Q: What does r2SCAN+rVV10 give for non-polar orthorhombic (Pbcn) Hf0.5Zr0.5O2 with S on 1.56% of the anion sites (zero stress, one Hf₁₆Zr₁₆O₆₃S special quasirandom structure (SQS)) (remark: not checked against measurements)?
A: The energy relative to the polar o-phase (Pca2_1) is 68.6 meV per formula unit.

Task: estimate the DFT (r2SCAN) result for La/V co-doped tetragonal HfO₂ (P42/nmc) with 3.12% La and 3.12% V on the cation sites (zero stress, one Hf₃₀LaVO₆₄ special quasirandom structure (SQS)) (remark: the same calculation in r2SCAN+rVV10 missed its lab check; the tetragonal cell is distorted, and is tetragonal only on average).
Answer: energy relative to the polar o-phase (Pca2_1) 26.1 meV per formula unit

Task: estimate the r2SCAN+rVV10 result for Al/V co-doped tetragonal HfO₂ (P42/nmc) with 9.38% Al and 9.38% V on the cation sites (zero stress, one Hf₂₆Al₃V₃O₆₄ special quasirandom structure (SQS)) (remark: this method missed its lab check; the tetragonal cell is distorted, and is tetragonal only on average).
Answer: energy relative to the polar o-phase (Pca2_1) -38.4 meV per formula unit

Task: estimate the HSE06 on r2SCAN+rVV10 geometries result for La/H co-doped o-Hf₀.₅Zr₀.₅O₂ (nonpolar Pbcn, La on 3.12% of cation sites, H on 1.56% of anion sites) (zero stress, one Zr₁₆Hf₁₅LaO₆₃H special quasirandom structure (SQS)) (remark: not checked against measurements).
Answer: energy relative to the polar o-phase (Pca2_1) 25.5 meV per formula unit

Q: What does DFT (r2SCAN) give for Al,W co-doped antipolar orthorhombic Pbca ZrO₂ with 6.25% Al and 3.12% W on the cation sites (zero stress, one Zr₂₉Al₂WO₆₄ special quasirandom structure (SQS)) (remark: not checked against measurements)?
A: The energy relative to the polar o-phase (Pca2_1) is 15.4 meV per formula unit.

Q: What does DFT (r2SCAN) give for centrosymmetric orthorhombic (Pbcn) HfO₂ with Pr dopants on 12.5% of the metal sites and dopant-compensating vacancies on 3.12% of the O sites (zero stress, one Hf₂₈Pr₄O₆₂ special quasirandom structure (SQS)) (remark: not checked against measurements; the polar phase is strongly distorted)?
A: The energy relative to the polar o-phase (Pca2_1) is 37.9 meV per formula unit.

Task: estimate the DFT (r2SCAN) result for Y/Mo co-doped tetragonal Hf₀.₅Zr₀.₅O₂ (P42/nmc) with 12.5% Y and 6.25% Mo on the cation sites (zero stress, one Hf₁₃Zr₁₃Y₄Mo₂O₆₄ special quasirandom structure (SQS)) (remark: the same calculation in r2SCAN+rVV10 missed its lab check; the tetragonal cell is distorted, and is tetragonal only on average).
Answer: energy relative to the polar o-phase (Pca2_1) -9.9 meV per formula unit

Q: What does HSE06 on r2SCAN+rVV10 geometries give for tetragonal P42/nmc HfO₂ with Tm substituting 6.25% of the cation sites and charge-compensating vacancies on 1.56% of the O sites (zero stress, one Hf₃₀Tm₂O₆₃ special quasirandom structure (SQS)) (remark: the same calculation in r2SCAN+rVV10 missed its lab check)?
A: The energy relative to the polar o-phase (Pca2_1) is 40.4 meV per formula unit.

Q: What does DFT (PBEsol) give for Sr,Nb co-doped antipolar orthorhombic Pbca HfO₂ with 6.25% Sr and 12.5% Nb on the cation sites (zero stress, one Hf₂₆Nb₄Sr₂O₆₄ special quasirandom structure (SQS)) (remark: not checked against measurements)?
A: The energy relative to the polar o-phase (Pca2_1) is -13.7 meV per formula unit.